Computed values

When TaNb2BiO10 [Amm2] is calculated with r2SCAN, the theoretical band gap is 1.90 eV.
When tetragonal Sn2ZrTiO6 [P4mm, tetragonal] is calculated with LAK, the theoretical band gap is 1.97 eV.
We ran PBEsol on TiNbCu3 [I4mm] (+1.5% biaxial strain in the (001) plane, other dimensions held) and found that its theoretical band gap is 0.00 eV.
When SrPbNd4O8 [Amm2] (+1.5% biaxial strain in the (010) plane) is calculated with HSE06, the theoretical band gap is 4.11 eV.
We ran HSE06@PBE on orthorhombic Li5PS4Cl2 [Amm2, orthorhombic] ((001) biaxial strain, ε = -0.5%) and found that its theoretical band gap is 3.91 eV.
When orthorhombic Pd5IrGeSi2 [Amm2, orthorhombic] ((010) biaxial strain, ε = +1.5%) is calculated with r2SCAN, the theoretical band gap is 0.00 eV.
When an ultrathin sheet of Ge2SiP3 (in-plane strain: +4.5%, biaxial) is calculated with HSE06@PBE, the theoretical band gap is 1.83 eV.
We ran PBEsol on rhombohedral CeZr [R-3m, rhombohedral] (+1.5% equibiaxial strain in (0001), other strain components zero) and found that its theoretical band gap is 0.00 eV.
When hexagonal silicon pyrophosphate [P6_3/m, hexagonal] (+2% equibiaxial strain in (0001), other strain components zero) is calculated with HSE06@PBE, the theoretical band gap is 7.87 eV.
When hexagonal InGaSSe [P-6m2, hexagonal] is calculated with LDA, the theoretical band gap is 0.40 eV.
When GeSi3C4 [Cm] (-2% biaxial strain in the (001) plane) is calculated with PBEsol, the theoretical band gap is 0.00 eV.
When orthorhombic tin monosulfide [Pnma, orthorhombic] (+3% equibiaxial strain in (100), other strain components zero) is calculated with PBEsol, the theoretical band gap is 0.89 eV. In experiments on unstrained SnS (orthorhombic, Pnma), the band gap is 1.09 eV (300 K, direct).